Compound, Symmetry, Functional, Remark, Result, measured
buetschliite (C2CaK2O6), -, r2SCANh, -, energy of formation -2.18 eV per atom, -
Au2ReCl6, I4/m, r2SCAN+rVV10, -, volume 25.7 Å³ per atom, -
CuEuLuS3, "Cmcm, orthorhombic", r2SCAN meta-GGA, the magnetic order is undecided, net moment 1.17 μB per atom, -
Rb2GaAlH4, Pmma, r2SCAN meta-GGA, -, volume 20.6 Å³ per atom, -
CdInAlTe4, I-4, HSEsol, -, calculated least direct gap 1.97 eV; density 5.41 g/cm³, -
cubic mercury telluride, -, DFT-LDA, -, density 8.18 g/cm³; states at Fermi level 0.01 per eV per atom, density = 8.17 g/cm³
CsTe, "Immm, orthorhombic", r2SCAN meta-GGA, -, calculated band gap 1.32 eV, -
α-MgH2, P42/mnm, DD-r2SCANH, -, excess of the least direct gap over the band gap by DD-r2SCANH 0.97 eV, -